First-principles data

Compound & Case & Theory & Mean travel of the anions relative to the cations [Å] & Effective charge of an anion over its travel [e] \\
\hline
wurtzite-structure ZnO containing 8.33 at.% lithium and 8.33 at.% indium relative to total cations & unstressed, one Zn40Li4In4O48 SQS, uniform polarity inversion across the flat-layer hexagonal state & r2SCAN+rVV10 & 1.169 & -2.00 \\
Pca2₁ HfO2 & film orientation (001), biaxial strain -3%, switching mode uniform, path with polar and spacer layers exchanged & r2SCAN+rVV10 & 0.616 & -2.05 \\
Lu-substituted wurtzite Al0.75Sc0.25N (2.08% cation-site substitution) & unstressed, one Al35Sc12LuN48 SQS, uniform polarity inversion across the flat-layer hexagonal state & r2SCAN+rVV10 & 1.095 & -3.00 \\
Pca2₁ Hf0.5Zr0.5O2 with 6.25% Si on the cation sites & uniform cation-plane-crossing switching path through Pbcm (oxygen crosses), (111) film, ε_biax = 0%, one quasirandom Hf15Zr15Si2O64 cell & r2SCAN+rVV10 & 0.831 & -2.03 \\
polar orthorhombic (Pca21) ZrO2 with Al on 6.25% of the cation sites and compensating vacancies on 1.56% of the O sites & biaxially strained (+1%) (001) film, single Zr30Al2O63 SQS, coherent polarization reversal by exchange of the polar and nonpolar spacer layers & r2SCAN+rVV10 & 0.403 & -1.94 \\
wurtzite-structure AlN containing 8.33 at.% magnesium and 8.33 at.% hafnium relative to total cations & unstressed, one Al40Mg4Hf4N48 SQS, uniform polarity inversion across the flat-layer hexagonal state & r2SCAN+rVV10 & 1.130 & -2.98 \\
polar orthorhombic (Pca21) ZrO2 with Zn on 6.25% of the cation sites and compensating vacancies on 3.12% of the O sites & stress-free boundary conditions, one quasirandom Zr30Zn2O62 simulation cell, whole-cell polarization switching that swaps polar and spacer layers & r2SCAN+rVV10 & 0.475 & -1.98 \\
polar orthorhombic (Pca21) Hf0.5Zr0.5O2 with Sc on 6.25% of the cation sites and compensating vacancies on 1.56% of the O sites & (111) layer under equibiaxial strain of -3%, one Hf15Zr15Sc2O63 special quasi-random cell, domain-wall-free polarization reversal through the tetragonal phase & r2SCAN+rVV10 & 0.564 & -1.97 \\